Calculated properties

Q: What does DFT-HSE06 give for MgScPt in Cmcm (-3% biaxial strain in the (001) plane)?
A: The computed band gap is 0.00 eV.

Q: What does M08-SO give for Na$_3$GaP$_2$O$_8$ in C2/m?
A: The computed band gap is 9.16 eV.